First-principles data

intermetallic ScNi<sub>2</sub>Ga (space group #225), neutral Ni vacancy, calculated in a cell of 32 atoms / DFT-r2SCAN / mean outward displacement of first-shell atoms from the defect site -0.040 Å / largest displacement magnitude among host-lattice atoms 0.139 Å
Sr3Mn2O7 (space group I4/mmm), neutral Sr vacancy (12-fold site), 48-atom cell / DFT-r2SCAN (remark: not the ground state) / mean outward displacement of first-shell atoms from the defect site 0.059 Å / largest displacement magnitude among host-lattice atoms 0.067 Å
intermetallic Mg<sub>14</sub>GaSn (space group #187), neutral Mg vacancy (next to 12 Mg), calculated in a cell of 32 atoms / DFT-r2SCAN / mean outward displacement of first-shell atoms from the defect site -0.033 Å / largest displacement magnitude among host-lattice atoms 0.082 Å
VMo<sub>3</sub>S<sub>5</sub>Se<sub>3</sub> (space group #156), neutral Mo vacancy (site 3 of 3), calculated in a cell of 36 atoms / r²SCAN+D3(BJ) / mean outward displacement of first-shell atoms from the defect site 0.005 Å / largest displacement magnitude among host-lattice atoms 0.168 Å